Formula; System; Theory; Atomic charge of the reacting Si atom at the transition state from Bader analysis [e]; Atomic charge of the reacting F atom at the transition state from Bader analysis [e]; Atomic charge of the reacting B atom at the transition state from Bader analysis [e]; Atomic charge of the reacting Cl atom at the transition state from Bader analysis [e]
alpha-cristobalite SiO₂ (101) surface bearing 4.9 F per square nanometre; ligand transfer F* + BF2Cl → Cl* + BF3, which hands Cl to a top Si atom (originally bonded to 3 O and 1 F), periodic surface cell, 1.63 nm² in area; r2SCAN+rVV10; 3.31; -0.88; 2.44; -0.69